DFT results

compound, space group, system, functional, remark, result
TiI adsorbed on Al-terminated γ-TiAl(110) precovered with 17.5 Al per nm², -, 1.37 nm² cell, r2SCAN+rVV10//rev-vdW-DF2, the same calculation in rev-vdW-DF2 missed its lab check on clean surfaces; the slab's lower magnetic state isn't used, "formation energy (against Ti(s), HI(g) and H2(g)) -1.81 eV"
the reaction WOCl4* → WOCl3* + Cl* on Si-terminated tetragonal WSi2(112) precovered with 12.1 O per nm², -, 1.24 nm² cell, r2SCAN+rVV10//rev-vdW-DF2, "this method puts whole depositions too far uphill; the surface itself rearranges; it may split as it lands; the layer rearranges into a higher form than its reference, and a lower one may exist; an adsorbed state may be short-lived; may include a further rebuilding of the surface", reaction energy (each species adsorbed separately) 0.07 eV
initially clean Ge(100)-p(2×2) with buckled dimers after adsorption of 9.4 I atoms per nm², -, "reaction I(g) → I(surface), in-plane supercell area: 1.28 nm2", HSE06//r2SCAN+rVV10, "r2SCAN+rVV10 missed its lab check on metals; a rebuilt layer, which a real surface needn't reach", mean reaction energy (from zero up to this coverage) -1.92 eV
Si₂N₂O, "Cmc2₁, no. 36", "B–B defect pair (B_Si–B_Si), charge -1, spin 1/2, about C1 symmetry, nucleus: B with 1 O at 1.46 Å and 3 N at 1.55 to 1.68 Å, part of the defect, 1.68 Å from the atom with the most spin", r2SCAN on HSE06 geometries, -, quadrupole coupling eQVzz/h of ¹¹B 0.74 MHz; net spin on the atom (in its Voronoi cell) -0.014 electrons
surface reaction Al(C₂H₅)(CH₃O)* → Al(C₂H₅)* + CH₃O* over Al-terminated D0_23-ZrAl₃(110), -, -, optB88-vdW//rev-vdW-DF2, this method puts whole depositions too far uphill, reaction energy (each species adsorbed separately) 0.18 eV
2H-AlN, -, "As replacing N, total magnetization (μB): 1 for q = +1, 0 for q = 0", HSE06 + one-dimensional multiphonon theory, "from an extrapolated curve; such values missed their lab check badly, and real capture can be far faster", direct multiphonon capture cross-section at 300 K (hole capture at charge 0) 3.2e-15 cm²; direct multiphonon capture cross-section at 150 K (hole capture at charge 0) 3.6e-15 cm²; direct multiphonon capture cross-section at 450 K (hole capture at charge 0) 3.4e-15 cm²; direct multiphonon capture coefficient at 300 K (hole capture at charge 0) 2.9e-08 cm³/s; activation energy of the capture cross-section near 300 K (hole capture at charge 0) 0.00 eV
monoclinic HfO2, P21/c, "Y on Hf's site next to a vacancy of O, on the O site with 3 Hf neighbours at a mean 2.08 Å, net spin 0 μB at charge -1 and 1 μB at charge -2", DD-r2SCAN, the pair isn't bound at some charges; such values missed their lab check, vertical photoionization energy (electron release from charge -2) 1.36 eV
ZnF2(110) with one added ZnF2 unit, -, "ligand transfer F* + SiHCl(CH3)2 → Cl* + SiHF(CH3)2, which hands Cl to the added Zn atom (originally bonded to 5 F), 1.65 nm² cell", ωB97M-V//r2SCAN+rVV10, r2SCAN+rVV10 missed its lab check on barriers, activation barrier (from the adsorbed state) 0.49 eV; transition-state energy (relative to the separated reactants) -0.55 eV; reverse barrier (from the adsorbed products) 0.99 eV